GeO2 with the ATS framework at 305 K and 8 bar, CF4, no co-adsorbates
functional: VASP (rev-vdW-DF2)
barrier through the crystal: 2.53 RT

LAU-type SiO2 at 385 K and 4 bar, Xe alone
functional: VASP (rev-vdW-DF2)
barrier through the crystal: 9.22 RT
log10 of the Henry constant in mmol/(g bar): 0.840